Computed values

Ir1 Mn1 (P4/mmm), under biaxial strain of +1.5% in the (001) plane
functional: HSE06 hybrid DFT
computed electronic band gap: 0.00 eV